DFT results

Formula & Symmetry & Case & Theory & Remark & Result & observed \\
\hline
Mn$_{3}$HgTe$_{4}$ & No. 164 & no spin & PBE & - & volume 23.1 Å3/atom & - \\
LiAgS & No. 63 & - & HSE06@PBE & - & calculated E$_{g}$^dir 2.736 eV & - \\
ordered Ge$_{1.5}$Si$_{1.5}$N$_{4}$ & No. 9 & +0.75% biaxial strain in the (001) plane & MACE-MPA-0 (machine-learned potential) & - & volume 11.8 Å3/atom & - \\
WNbO$_{4}$ & No. 65 & - & PBE & - & DOS near E$_{F}$ (about ±0.2 eV) 0.480 states/eV per atom & - \\
BaTeF$_{6}$ & No. 43 & - & optB88-vdW & doubtful & orientationally averaged effective hole mass (harmonic average) 6.062 m₀ & - \\
rock-salt KCl & Fm-3m & - & PBEsol & - & lattice constant a 6.247 Å; calculated density 2.031 g/cm^3; nearest-neighbor distance averaged over all atoms 3.124 Å & a = 6.29 Å (face-centered cubic, powder), density = 1.99 g/cm³ (sylvine, cubic) \\
Pd$_{3}$PtSiGe$_{3}$ & No. 6 & -2% biaxial strain in the (001) plane & PBE & - & volume 16.0 Å3/atom & - \\
ordered Sn$_{1.5}$Ge$_{0.5}$C & No. 156 & -3.6% biaxial strain in the (0001) plane & PBEsol & - & DOS near E$_{F}$ (about ±0.4 eV) 0.346 states/eV per atom; average in-plane stress (σ$_{xx}$ + σ$_{yy}$)/2 (tensile > 0) -0.771 GPa & - \\
MoReSe4 & P-6m2 & on the lattice of MoReS4 & revPBE & - & DOS near E$_{F}$ (about ±0.2 eV) 0.450 states/eV per atom & - \\
NiCoSi$_{2}$Ge$_{2}$ & No. 166 & - & PBE & doubtful: it includes the strain energy of another functional's geometry & ΔE$_{f}$ -0.27 eV per atom & - \\
Sn$_{4}$PdFe$_{6}$ & No. 166 & - & PET-OMat-S (machine-learned potential) & - & volume 15.9 Å3/atom & - \\
KRbS$_{3}$ & No. 36 & - & WC & - & calculated electronic band gap 1.27 eV & - \\